{"compound": "Co5Ga4Ge", "space_group": "R-3m", "system": "(11-20) surface", "method": "PET-MAD", "E_ads(H2, molecular) (MLIP energies and geometries) [eV]": -0.34}
{"compound": "BaAcSiO3N", "space_group": "Pnma", "system": "(101) surface", "method": "PET-MAD", "E_ads(H2, molecular) (MLIP energies and geometries) [eV]": -0.30}
{"compound": "La4PdO7", "space_group": "C2/m", "system": "(100) surface", "method": "PET-MAD", "E_ads(H2, molecular) (MLIP energies and geometries) [eV]": -0.15}
{"compound": "Mo4O7 (010) surface", "space_group": "P-1, triclinic", "method": "PET-MAD", "E_ads(H2, molecular) (MLIP energies and geometries) [eV]": -0.66}
{"compound": "Na2Ti5O10 (001) surface", "space_group": "Cmcm, orthorhombic", "method": "PET-MAD", "E_ads(H2, molecular) (MLIP energies and geometries) [eV]": -0.14}